Crystal	Symmetry	Case	Method	Remark	G_ball/W (ΔEF = -0.2 eV) [G₀/nm]	G_ball/W (ΔEF = -0.1 eV) [G₀/nm]	G_ball/W (ΔEF = +0.1 eV) [G₀/nm]	G_ball/W (ΔEF = +0.2 eV) [G₀/nm]
iridium	No. 225	unsupported (110) film with a thickness of 0.95 nm, made, 7 atomic layers, 300 K, current along [001]	PBEsol on rescaled r²SCAN geometries	not checked against measurements	17.9	18.4	14.8	14.7